Simulation summary

Calculations on orthorhombic Ca<sub>2</sub>Ir<sub>3</sub> (space group Immm) with r2SCAN yield a nearest neighbours (Ir–Ir) of 2.44 Å and a nearest neighbours (Ca–Ir) of 3.04 Å. With r2SCAN+rVV10, we obtain for monoclinic BiBr<sub>6</sub>Cu<sub>2</sub> (space group C2/m) a nearest neighbours (Cu–Br) of 2.36 Å and a nearest neighbours (Bi–Br) of 2.87 Å. Calculations on orthorhombic AlGe<sub>5</sub>Y<sub>5</sub> (space group Cmcm) with r2SCAN yield a nearest neighbours (Ge–Ge) of 2.63 Å, a nearest neighbours (Al–Ge) of 2.70 Å and a nearest neighbours (Y–Ge) of 2.93 Å. Calculations on monoclinic F<sub>6</sub>HHgLi<sub>2</sub> (space group C2/m) with r2SCAN yield a nearest neighbours (H–F) of 1.13 Å, a nearest neighbours (Li–F) of 1.99 Å and a nearest neighbours (Hg–F) of 2.06 Å. Calculations on orthorhombic GaLi<sub>2</sub> (space group Cmcm) with r2SCAN yield a nearest neighbours (Ga–Ga) of 2.59 Å, a nearest neighbours (Li–Ga) of 2.65 Å and a nearest neighbours (Li–Li) of 2.67 Å. Calculations on AlB2-type B<sub>2</sub>Hf with r2SCAN yield a nearest neighbours (B–B) of 1.81 Å and a nearest neighbours (Hf–B) of 2.51 Å. Calculations on orthorhombic Ba<sub>2</sub>NiPaS<sub>5</sub> (space group Cmc2<sub>1</sub>) with r2SCAN+rVV10 yield a nearest neighbours (Ni–S) of 2.28 Å, a nearest neighbours (Pa–S) of 2.60 Å and a nearest neighbours (Ba–S) of 3.01 Å. With r2SCAN+U, we obtain for Mg2NiIrO6 (space group P21/c) a nearest neighbours (Ir–O) of 1.91 Å, a nearest neighbours (Ni–O) of 1.98 Å and a nearest neighbours (Mg–O) of 2.03 Å. Calculations on monoclinic GaPd<sub>2</sub>Pt<sub>3</sub> (space group C2/m) with r2SCAN yield a nearest neighbours (Pt–Ga) of 2.64 Å and a nearest neighbours (Pd–Pt) of 2.68 Å. With r2SCAN, we obtain for hexagonal Ga<sub>4</sub>Nb<sub>5</sub> (space group P6<sub>3</sub>/mcm) a nearest neighbours (Nb–Ga) of 2.61 Å and a nearest neighbours (Nb–Nb) of 2.72 Å. Calculations on monoclinic TaW<sub>3</sub> (space group Cm) with r2SCAN yield a nearest neighbours (Ta–W) of 2.74 Å and a nearest neighbours (W–W) of 2.74 Å. Calculations on C12H8AgN3O3S (space group P-1) with r2SCAN+rVV10 yield a nearest neighbours (C–H) of 1.08 Å, a nearest neighbours (O–N) of 1.25 Å, a nearest neighbours (C–N) of 1.31 Å, a nearest neighbours (C–C) of 1.38 Å, a nearest neighbours (C–S) of 1.72 Å and a nearest neighbours (Ag–N) of 2.19 Å.